First-principles data

| Formula | Space group | System | Theory | Remark | Result | measured |
|---|---|---|---|---|---|---|
| Cd3Mg3S5Se | Pmm2 | - | RPBE | doubtful | hole conductivity effective mass (directional harmonic mean) 1.019 m₀ | - |
| 6H-SiC | P6_3mc | +2% equibiaxial strain in (0001), other strain components zero | GFN1-xTB (tight binding) | - | hole conductivity effective mass (directional harmonic mean) 0.878 m₀; E_strain 14.11 meV atom⁻¹; average of the two in-plane principal stresses (tension taken as positive) 9.596 GPa | unstrained SiC (6H, P63mc): hole mass 1 m_e |
| Ga2Al3P3As2 | Cm | - | DFT-PBE | - | hole conductivity effective mass (directional harmonic mean) 0.239 m₀ | - |
| Sc3InN4 | P2_1/m | [100] axis strained uniaxially by -1.5% | DFT-r2SCAN | - | hole conductivity effective mass (directional harmonic mean) 0.537 m₀; E_strain 3.093 meV atom⁻¹; uniaxial normal stress (compression negative) -5.375 GPa | - |
| LaScO3 | P3m1 | - | DFT-PBEsol | - | hole conductivity effective mass (directional harmonic mean) 1.991 m₀ | - |
| Lu4Ti3O12 | R-3 | - | PW91 | - | hole conductivity effective mass (directional harmonic mean) 0.936 m₀ | - |
| Ti2SiGeN4O2 | P1 | (001) plane strained biaxially by +1% | r2SCAN+rVV10 | - | hole conductivity effective mass (directional harmonic mean) 1.763 m₀ | - |
| Hf3N2O3 | Cmcm | -1.5% uniaxial strain along [100] | DFT-PBE | - | hole conductivity effective mass (directional harmonic mean) 0.885 m₀ | - |
| GeSi5 | Pmma | [010] axis strained uniaxially by -1.6% | DFT-r2SCAN | - | hole conductivity effective mass (directional harmonic mean) 0.204 m₀; E_strain 2.900 meV atom⁻¹; uniaxial normal stress (compression negative) -2.811 GPa | - |
| W2Mo2S7Se | Pm | - | rev-vdW-DF2 | - | hole conductivity effective mass (directional harmonic mean) 0.687 m₀ | - |
| LaCuOSe | P4/nmm | -1.5% biaxial strain in the (110) plane, other dimensions held | r2SCAN+D3(BJ) | - | hole conductivity effective mass (directional harmonic mean) 0.626 m₀; E_strain 5.361 meV atom⁻¹; average of the two in-plane principal stresses (tension taken as positive) -3.159 GPa | LaCuOSe (P4/nmm): hole mass 1.6 m_e (1.7e+21 carriers per cm³, 298 K, Mg-doped, degenerate p-type, epitaxial film, free-carrier absorption) |
| Pb2HfTiO6 | Amm2 | - | DFT-PBEsol | - | hole conductivity effective mass (directional harmonic mean) 0.504 m₀ | - |
| Ga2TeSe | - | 2D form | DFT (LDA) | - | hole conductivity effective mass (directional harmonic mean) 0.185 m₀ | - |
| Ga4Se3S | P3m1 | -4.5% biaxial strain in the (0001) plane, other dimensions held | r2SCAN+D3(BJ) | - | hole conductivity effective mass (directional harmonic mean) 0.387 m₀; E_strain 46.89 meV atom⁻¹; average of the two in-plane principal stresses (tension taken as positive) -7.635 GPa | - |
| GaAl2P3 | P3m1 | - | DFT (LDA) | - | hole conductivity effective mass (directional harmonic mean) 0.342 m₀ | - |
| Ge3CO8 | Cmmm | - | revPBE+D3(BJ) | - | hole conductivity effective mass (directional harmonic mean) 1.549 m₀ | - |